{"compound": "TlHgI", "space_group": "No. 129", "method": "HSE06", "calculated band gap [eV]": 0.46}
{"compound": "Tl4Y3BiS8", "space_group": "R-3m", "method": "r²SCAN+rVV10", "convex hull distance ΔE_hull [meV/atom]": 0.0, "crystal binding energy relative to isolated atoms [eV atom⁻¹]": 4.53, "ρ_calc [g cm⁻³]": 6.18, "heat of formation with spin-orbit effects included [eV atom⁻¹]": -1.366}
{"compound": "La₂Pd₃PtSb₄", "space_group": "No. 115", "method": "r²SCAN", "5d orbital population per La atom (occupied states)": 2.1, "centre of gravity of the occupied La 5d states with respect to the Fermi energy [eV]": -2.53, "4f orbital population per La atom (occupied states)": 0.2, "centre of gravity of the occupied La 4f states with respect to the Fermi energy [eV]": -1.76, "4d orbital population per Pd atom (occupied states)": 9.3, "centre of gravity of the occupied Pd 4d states with respect to the Fermi energy [eV]": -3.63}
{"compound": "CsCeO(AsO₄)", "space_group": "No. 15", "method": "r²SCAN", "Vzz(Cs) [×10²¹ V/m²]": -8.67, "EFG asymmetry parameter η at the Cs site": 0.62, "unsigned quadrupole coupling constant (QCC) of Cs [MHz]": 0.719, "Cs NQR frequency ν_NQR (highest line) [MHz]": 0.148, "Vzz(Ce) [×10²¹ V/m²]": 27.6, "EFG asymmetry parameter η at the Ce site": 0.58}
{"compound": "Mo₂Fe₆P₃", "space_group": "No. 59", "method": "r²SCAN", "g(EF) [per eV per atom]": 0.56}
{"compound": "C₁₄H₂₀O₄", "space_group": "No. 2", "method": "r²SCAN+rVV10", "electron effective mass m* [m0]": 9.20}
{"compound": "Ti₂Rh₃In₂", "space_group": "No. 166", "method": "r²SCAN", "color coordinate L*": 75, "CIE a*": 0.00, "CIE b*": -2, "C*ab": 2}
{"compound": "Pd₂AgAs", "space_group": "No. 123", "method": "r²SCAN", "enthalpy of formation [eV atom⁻¹]": -0.17}